{"compound": "gaseous Ru(CO)4(PH3)⁻", "system": "doublet, anion of: tetracarbonyl(phosphine)ruthenium", "method": "ωB97X-D3(BJ)", "remark": "the ion is at best metastable", "θ_max(C–Ru–P) [degrees]": 120}